A (110)-oriented surface of thortveitite-type Y2Si2O7 (t_film = 5.4 Å) was studied in PBE0@PBE, where its computed band gap equals 6.22 eV.
Within vdW-DF-C09, a nanosheet of monoclinic Mo3ZrSe3Te5 (space group Pm, no. 6) (2 ML) (remark: doubtful) is found to have a work function of 5.41 eV.
A (10-11)-oriented surface of rhombohedral Bi (t_film = 7.5 Å) was studied in DFT (PBE), where its mean nearest-neighbour distance equals 3.123 angstrom, its vertical distance between the film's topmost and bottommost nuclei equals 5.530 angstrom and its minimum interatomic distance equals 3.123 angstrom.
Within PET-OMAD-S (machine-learned potential), a neutral Au-site vacancy in monoclinic Sn4Cu3Au (space group P2/m, no. 10) (32-atom supercell, referenced to the pure elements) is found to have an E_f of 0.94 eV.
Within PET-OMat-S (machine-learned potential), a Zr substitutional on Nb in tetragonal Al6NbTa (space group P4/mmm, no. 123) (1 in every 4 substituted) is found to have a substitution energy of -0.09 eV.
tetragonal TiZrBa2O6 (space group P4/mmm, no. 123) was studied in DFT (PBEsol), where its volume equals 13.7 Å3/atom.
A (101)-oriented surface of tetragonal Bi2O2Se (space group I4/mmm, no. 139) (t_film = 11.1 Å) was studied in PBE+D3(BJ), where its electron affinity equals 3.13 eV.
A sheet of WS2 (space group P63/mmc) (1 layer) was studied in rev-vdW-DF2, where its electron band mass equals 0.31 m0.
Within DFT (PBEsol), a neutral As interstitial in Al4AsP3 (space group P-43m) (32-atom cell) is found to have a displacement d_max of the most displaced host atom of 1.081 angstrom.
Within DFT (PBE), orthorhombic MoHf (space group Cmmm, no. 65) is found to have an a of 3.356 angstrom, a lattice constant b of 4.905 angstrom, a lattice constant c of 4.462 angstrom, a ρ of 12.41 g/cm^3, a mean nearest-neighbour distance of 2.792 angstrom and a minimum interatomic distance of 2.792 angstrom.
orthorhombic Zn3CdMg2O6 (space group Pmmm, no. 47) was studied in MACE-MPA-0 (machine-learned potential), where its Voigt–Reuss–Hill shear modulus equals 63.05 GPa, its Young's modulus (Voigt–Reuss–Hill average) equals 166.5 GPa, its ω_max(Γ) of the simulation cell equals 537.6 cm-1, its VRH Poisson's ratio equals 0.321, its isotropic aggregate V_P equals 6.373 km s⁻¹ and its transverse sound velocity v_t of the polycrystalline aggregate equals 3.275 km s⁻¹.
A neutral P-on-Al antisite in GaAlNP (space group R3m) (28-atom cell) was studied in DFT (PBE) (remark: doubtful: the result may have an error that comes from the set-up or the analysis), where its mean outward NN displacement Δr around the defect equals -0.206 angstrom.